## Hg₃Zn₃S₄Se₂ [#8], neutral native Zn interstitial (Znᵢ), relative to the pure elements, supercell of 36 atoms
GGA-PBEsol results
remark: doubtful: a label or description may not fit the structure that was computed
defect formation energy: 1.07 eV

## Ca₃Au₈Sn₃ [#2]
GGA-PBEsol results
density of states within about 0.4 eV of the Fermi level: 0.374 states/eV per atom

## HfZr₂TiN₂ [#38], C on the N site (CN) (next to 2 Hf, 2 Ti and 2 Zr), 1/8 substitution
GGA-PBEsol results
density of states within about 0.4 eV of the Fermi level: 0.532 states/eV per atom

## MgSn2As2 [R-3m], (11-20) surface, 4.0 Å film
GGA-PBEsol results
surface energy: 0.58 J/m2